Formula & System & Theory & Remark & Atoms-in-molecules (AIM) charge on B in the ground state [e] \\
\hline
hydroxylated hexagonal La$_2$O$_3$(0001) (10.0 OH/nm²) & B atom (in B2H6; bonded to 3 H, and to O of the surface) of reacted B2H6 (rearranged), θ = 0.83 nm⁻² & r²SCAN on r²SCAN+rVV10 geometries & one of several forms of this termination; the surface is metastable, as it has a lower form; other products may be lower & 1.97 \\
bare 4H-SiC(11-20) & B atom (in BCl2; bonded to 2 Cl, and to C of the surface) of reacted BCl3 (split into BCl2 (on C and Si) and Cl (on Si)), coverage 0.93 per nm² & r²SCAN on r²SCAN+rVV10 geometries & other products may be lower & 1.97 \\